Computed values

Task: estimate the HSE06 ΔSCF on r2SCAN+rVV10 geometries result for a C atom (bonded to 3 H and O; one of 4 alike) of intact adsorbed Ti(OMe)4 on amorphous HfO2 with 6.7 OH per nm² (coverage 0.84 per nm²) (remark: not checked against measurements; one small patch, and a learned potential made the glass; a bond of the surface opens).
Answer: core-level C 1s binding-energy shift (relative to C bonded to 3 H and O in gaseous Ti(OMe)4) -1.33 eV

Q: What does r2SCAN ΔSCF on r2SCAN+rVV10 geometries give for a C atom (bonded to N and 3 C; one of 2 alike) of intact adsorbed W(NtBu)2(NMe2)2 on adsorbate-free Cu (111) facet (surface coverage 0.67 nm⁻²) (remark: not checked against measurements)?
A: The core-level C 1s binding-energy shift (relative to C bonded to N and 3 C in gaseous W(NtBu)2(NMe2)2, after adding the adsorbate-free surface's work function) is 0.11 eV, the initial-state part of the C 1s shift (relative to C bonded to N and 3 C in gaseous W(NtBu)2(NMe2)2, after adding the adsorbate-free surface's work function) is 1.68 eV and the final-state (screening) part of the C 1s shift (relative to C bonded to N and 3 C in gaseous W(NtBu)2(NMe2)2, after adding the adsorbate-free surface's work function) is -1.57 eV.

Q: What does r2SCAN ΔSCF on r2SCAN+rVV10 geometries give for a C atom (in C9H24N3Zr; bonded to 3 H and C; one of 3 alike) of the adsorbed product of the step O-H* + Zr(NEtMe)4 → O-Zr(NEtMe)3* + HNEtMe on hydroxyl-terminated α-Al₂O₃(0001) at a bridging OH coverage of 15.3 nm⁻² (surface coverage 0.73 nm⁻²) (remark: not checked against measurements; the product may have lower forms)?
A: The C 1s BE shift relative to C bonded to 3 H and C in isolated gas-phase TEMAZ is -1.35 eV, the initial-state part of the C 1s shift (relative to C bonded to 3 H and C in gaseous Zr(NEtMe)4) is -0.53 eV and the final-state (screening) part of the C 1s shift (relative to C bonded to 3 H and C in gaseous Zr(NEtMe)4) is -0.82 eV.

Q: What does PBEsol ΔSCF on r2SCAN+rVV10 geometries give for a C atom (in a molecule with no bond to the surface; bonded to 3 H and C; one of 2 alike) of intact adsorbed Hf(MeCp)2Me(OMe) on β-Si₃N₄ (0001) facet functionalized with NH₂ at 6.0/nm² and NH at 6.0/nm² (surface coverage 0.67 nm⁻²) (remark: not checked against measurements)?
A: The core-level C 1s binding-energy shift (relative to C bonded to 3 H and C in gaseous Hf(MeCp)2Me(OMe)) is -1.37 eV.